DFT results

Li<sub>3</sub>Ti<sub>4</sub>PdPt<sub>3</sub>In<sub>3</sub>Sn (space group No. 160)
functional: HSE06, on the structure from r2SCAN+rVV10
ε<sub>∞</sub> (HSE06): 18.94

ScFe2Ga (space group I4/mmm)
functional: r²SCAN
volume per atom: 14.8 A^3/atom

Rb<sub>2</sub>MoO<sub>4</sub> (space group No. 227)
functional: r²SCAN
formation enthalpy: -2.21 eV/atom
measured: Rb2MoO4 (C2/m): formation enthalpy -1493.7 kJ/mol, or -2.2116 eV/atom

Sc<sub>2</sub>PdPtBiSb (space group No. 24), temperature: 300, grain: 50
functional: Boltzmann equation in PET-MAD, on a structure that the potential relaxed and DFT didn't
mean LTC in 50 nm grains at room temperature from Boltzmann transport calculations using a machine-learned force field: 2.77 W m⁻¹ K⁻¹

AcMg<sub>2</sub>Cd<sub>4</sub> (space group No. 139)
functional: r²SCAN
net magnetic moment μ: 0.00 μB per atom

calcite-type CrBO<sub>3</sub>, temperature: 300, grain: 20
functional: Boltzmann equation in r2SCAN+U
remark: without scattering by spins
directionally averaged κ<sub>L</sub> at room temperature (BTE, r2SCAN+U): 49.45 W m⁻¹ K⁻¹
lattice thermal conductivity along the least conductive direction at room temperature (BTE, r2SCAN+U): 46.43 W m⁻¹ K⁻¹
κ<sub>L</sub>,max/κ<sub>L</sub>,min at room temperature from the r²SCAN+U phonon BTE: 1.10
mean phonon thermal conductivity κ<sub>ph</sub> at room temperature and 20 nm grain size calculated using r2SCAN with a Hubbard U correction: 13.1 W m⁻¹ K⁻¹

Zn2AlTaN4 (space group Pm)
functional: HSE06
calculated direct band gap: 2.69 eV
ρ: 7.56 g/cm³
energy relative to competing phases: 153 meV atom⁻¹

Pd<sub>3</sub>As<sub>2</sub>Se<sub>4</sub> (space group No. 15)
functional: r2SCAN+rVV10
formation enthalpy: -0.33 eV/atom

C15 ZrV2 (space group Fd-3m), (110) surface
functional: PBEsol
γ<sub>surf</sub>: 2.32 J/m2

BeGaNS (space group No. 29)
functional: r²SCAN
r2SCAN electronic dielectric constant: 5.46

YBe<sub>2</sub>VN<sub>4</sub> (space group No. 121)
functional: r²SCAN
calculated bandgap energy: 2.43 eV

La<sub>2</sub>Hf<sub>2</sub>O<sub>7</sub> pyrochlore
functional: r²SCAN
formation enthalpy: -3.85 eV/atom

GaZn2PS2 (space group Cmc21)
functional: r²SCAN
calculated direct band gap: 2.61 eV

CaCu<sub>2</sub>O<sub>4</sub> (space group No. 88)
functional: an independent-particle absorption spectrum (r2SCAN+U)
theoretical maximum solar cell efficiency for a film 100 nm thick: 19.4 %

BeGeP2 (space group Pna21)
functional: r²SCAN
incompressibility: 91 GPa

InNbI<sub>3</sub> (space group No. 2)
functional: r2SCAN+rVV10
largest atomic magnetic moment: 1.14 Bohr magnetons
magnetisation μ<sub>0M</sub>: 0.00 T
energy by which FM order is favored over the best competing order: -57 meV per magnetic atom

KCu4Se3 (space group P4/mmm), (101) surface
functional: r²SCAN
vacuum work function: 3.95 eV

Cu3Au (space group I4/mmm)
functional: G0W0 from r2SCAN
G0W0 quasiparticle lifetime of electrons 2 eV above the Fermi level: 13.6 fs
G₀W₀ IMFP for 2 eV electrons: 16.6 nm
G₀W₀ IMFP for 5 eV electrons: 3.3 nm
hot-hole lifetime at 2 eV (G0W0): 19.3 fs
inelastic mean free path (IMFP) of 2 eV holes from G₀W₀: 3.6 nm

Li2AgSb (space group F-43m), gap: G0W0, wavelength: 365, period: 100, width: 30, height: 150
functional: Meep, on r2SCAN with the gap of G0W0 from r2SCAN
WGP extinction ratio at 365 nm: 56.6 dB
365 nm transmittance as a wire-grid polarizer: 56 %

Pt<sub>3</sub>Cu<sub>2</sub>In<sub>3</sub> (space group No. 63)
functional: r²SCAN
net magnetic moment μ: 0.00 μB per atom

BaSrMg<sub>2</sub>Zn<sub>2</sub>P<sub>4</sub> (space group No. 11)
functional: HSE06
calculated bandgap energy: 1.55 eV

K<sub>2</sub>BaHgSb<sub>2</sub> (space group No. 26)
functional: PBE0
formation enthalpy: -0.73 eV/atom

Ca<sub>4</sub>CdO<sub>5</sub> (space group No. 87)
functional: r²SCAN
incompressibility: 122 GPa

CuAu2NbTeSe3 (space group Cm), temperature: 300
functional: r²SCAN
phonon thermal conductivity along the c axis at room temperature from r2SCAN Boltzmann transport calculations: 1.45 W m⁻¹ K⁻¹

ThSe (space group Fm-3m)
functional: PBEsol
incompressibility: 114 GPa
measured: bulk modulus 125 GPa

Li<sub>2</sub>Hf<sub>3</sub>N<sub>4</sub> (space group No. 166)
functional: r²SCAN
net magnetic moment μ: 0.00 μB per atom

Bi<sub>4</sub>Pt<sub>4</sub>O<sub>13</sub> (space group No. 216)
functional: r²SCAN
ρ: 10.98 g/cm³
energy relative to competing phases: 83 meV atom⁻¹
energy of cohesion: 4.18 eV/atom
DOS(E<sub>F</sub>): 0.11 per eV per atom

ordered Ga<sub>0.25</sub>Al<sub>0.75</sub> (space group No. 194)
functional: r²SCAN
ρ: 3.86 g/cm³
energy relative to competing phases: 48 meV atom⁻¹
energy of cohesion: 3.36 eV/atom
DOS(E<sub>F</sub>): 0.35 per eV per atom

Cs<sub>4</sub>Te<sub>2</sub>Se<sub>3</sub>S (space group No. 1), (100) face
functional: r2SCAN+rVV10
γ<sub>surf</sub>: 0.28 J/m2

Sc<sub>5</sub>GeTe<sub>4</sub> (space group No. 87)
functional: r²SCAN
volume per atom: 24.7 A^3/atom

KAuS (space group No. 139)
functional: HSE06
calculated direct band gap: 2.84 eV
calculated electronic band gap E<sub>g</sub> with SOC included: 2.08 eV

TiVMoB<sub>6</sub> (space group No. 183), (11-26) face
functional: r²SCAN
γ<sub>surf</sub>: 2.27 J/m2